DFT results

A (100) slab of ordered In₀.₆Ga₀.₄As₀.₈Sb₀.₂ in #44 (thickness t = 8.5 Å) was studied in DFT-PBE, where its specific surface energy equals 0.5 J m-2.

Hf-site Nb (Nb_{Hf}) (site 1 of 3) in Hf₃MoN₄ in #31 (x_Nb = 16.7%) was studied in r2SCAN+D3(BJ)-ATM, where its electronic density of states near the Fermi level (within about 0.4 eV) equals 0.339 states/eV per atom.

Within r2SCAN+rVV10, ordered GeS₀.₅Te₀.₂₅Se₀.₂₅ in #6 is found to have a calculated electronic band gap of 0.9 eV.

A (100) slab of alpha-tungsten diphosphide (thickness t = 3.7 Å) was studied in DFT-PBEsol, where its specific surface energy equals 1.8 J m-2.

Te substituting for P in Al4PAs2Sb in P-42m (1 in 4) was studied in DFT (r2SCAN), where its substitution energy E_sub equals 1.3 eV.

A (110) film of CuSn4 (about 8 Å thick, with Au for the outermost Sn) was studied in DFT-PBEsol, where its work function equals 4.2 eV.

Se substituting for Te in Cs2TeI6 in Fm-3m (1 in 4) was studied in HSE06@PBE, where its calculated largest spacing between adjacent energy levels near the Fermi level equals 1.919 eV and its calculated HOMO-LUMO gap equals 1.919 eV. In the lab, undoped Cs2TeI6 (Fm-3m) shows an optical gap of 1.59 eV (approximate, UV-visible diffuse reflectance).

Within optB86b-vdW, a nanosheet of BiSbSeTe₂ in #160 (number of layers: 1) is found to have a calculated electronic band gap of 0.7 eV.